Formula & Space group & Case & Functional & Quantum efficiency at 670 nm [%] & Bandwidth-efficiency product [GHz] \\
\hline
MgCd4TeS4 & I-4 & wavelength: 670, thickness: 2500, diameter: 30, bias: 5, gap: HSE06, bands: semilocal & a photodiode's simulation (drift-diffusion, with HSE06's gap and AMSET on r2SCAN's bands) & 0.00 & 0.00 \\